Simulation summary

The (100) surface of Ga2Al3AsSb4 (Imm2) (8.7 Å film) was studied in LDA (remark: doubtful: it includes the strain energy of another functional's geometry), where its surface formation energy equals 0.71 J/m^2. Within SevenNet-0 (machine-learned potential), the (101) surface of Ni2B (I4/mcm) (4.8 Å film) is found to have a surface formation energy of 2.02 J/m^2. A (010)-oriented surface of Ge<sub>2</sub>BiSbTe<sub>5</sub> (Cm, No. 8) (9.1 Å film) was studied in WC (remark: doubtful: it includes the strain energy of another functional's geometry), where its surface formation energy equals 0.29 J/m^2. Within vdW-DF-C09, a (11-20)-oriented surface of CdPbSSe (R3m, No. 160) (8.2 Å film) (remark: doubtful: it includes the strain energy of another functional's geometry) is found to have a surface formation energy of 0.64 J/m^2. Within LDA, a (110)-oriented surface of NbTaMo<sub>2</sub> (Fm-3m, No. 225) (6.8 Å film) (remark: doubtful: it includes the strain energy of another functional's geometry) is found to have a surface formation energy of 3.14 J/m^2. Within PBE, a (11-20)-oriented surface of MgZn<sub>2</sub>S<sub>3</sub> (R3m, No. 160) (7.7 Å film) (remark: doubtful: it includes the strain energy of another functional's geometry) is found to have a surface formation energy of 0.41 J/m^2. Within PET-OMat-S (machine-learned potential), the (11-20) surface of InAuSb2 (P3m1) (6.4 Å film) is found to have a surface formation energy of 0.22 J/m^2. Within PBEsol, a (010)-oriented surface of Ag<sub>2</sub>CuSn (Pm, No. 6) (20.6 Å film) is found to have a surface formation energy of 0.82 J/m^2. A (11-20)-oriented surface of RuPdSi<sub>4</sub> (R-3m, No. 166) (6.1 Å film) was studied in MACE-MPA-0 (machine-learned potential), where its surface formation energy equals 1.12 J/m^2. In experiments on SiO2 (phase not stated), the mean surface energy is 0.2577 J/m² (powder, filler surface in air, sum of dispersion and polar components, gravimetric wetting measurement). Within PET-OMat-S (machine-learned potential), a (100)-oriented surface of stishovite (SiO<sub>2</sub>) (10.5 Å film) is found to have a surface formation energy of 1.00 J/m^2. Within MACE-MPA-0 (machine-learned potential), the (100) surface of PdPb2 (I4/mcm) (10.5 Å film) is found to have a surface formation energy of 0.48 J/m^2. Within PBEsol, the (100) surface of Ti4MoN5 (C2/m) (4.3 Å film) is found to have a surface formation energy of 3.07 J/m^2. Within PET-OMat-S (machine-learned potential), the (010) surface of Nb2AsP (Imm2) (5.2 Å film) is found to have a surface formation energy of 2.36 J/m^2. Within MS2, a (0001)-oriented surface of t-Te (7.9 Å film) (remark: doubtful: it includes the strain energy of another functional's geometry) is found to have a surface formation energy of 0.60 J/m^2. The (010) surface of Pd4Ni2Si3 (Amm2) (15.9 Å film) was studied in MACE-MPA-0 (machine-learned potential), where its surface formation energy equals 1.69 J/m^2. Within LDA, a (100)-oriented surface of GaAlN<sub>2</sub> (Pmn2<sub>1</sub>, No. 31) (6.3 Å film) (remark: doubtful: it includes the strain energy of another functional's geometry) is found to have a surface formation energy of 2.19 J/m^2. Within PBEsol, a (111)-oriented surface of auricupride (Cu<sub>3</sub>Au) (4.3 Å film) is found to have a surface formation energy of 1.37 J/m^2. Within r2SCAN, a (110)-oriented surface of thortveitite-type Mg<sub>2</sub>As<sub>2</sub>O<sub>7</sub> (10.4 Å film) (remark: doubtful: the cells may differ in a second way, such as a distortion that only some of them made, so their differences needn't come from the stated change) is found to have a surface formation energy of 0.58 J/m^2. A (11-20)-oriented surface of NbMoN<sub>2</sub> (P-6m2, No. 187) (5.9 Å film) was studied in SevenNet-l3i5 (machine-learned potential), where its surface formation energy equals 1.51 J/m^2. Within PET-OMAD-S (machine-learned potential), the (100) surface of Hf4ZnSi (I422) (9.9 Å film) is found to have a surface formation energy of 2.26 J/m^2. A (010)-oriented surface of Cd<sub>2</sub>Zn<sub>2</sub>Se<sub>3</sub>Te (Cm, No. 8) (6.3 Å film) was studied in PET-OMAD-S (machine-learned potential), where its surface formation energy equals 0.27 J/m^2. Within RPBE, a (100)-oriented surface of PtNiSi<sub>2</sub> (Pmn2<sub>1</sub>, No. 31) (5.3 Å film) (remark: doubtful: it includes the strain energy of another functional's geometry) is found to have a surface formation energy of 1.39 J/m^2. A (110)-oriented surface of zinc-blende CdSe (F-43m, No. 216) (12.9 Å film) was studied in bond-order (force field), where its surface formation energy equals 0.75 J/m^2. A (110)-oriented surface of CoPt<sub>2</sub>Ni (Pmmm, No. 47) (8.7 Å film) was studied in PBE, where its surface formation energy equals 1.70 J/m^2.